Calculated properties

interstitial diffusion of O along the (011) twin boundary of MnP-type NiSi was studied in DFT (PBEsol) (remark: not checked against measurements; some host atoms leave their sites in the lowest form), where its segregation energy from the same defect in bulk NiSi (negative if bound) equals -0.45 eV.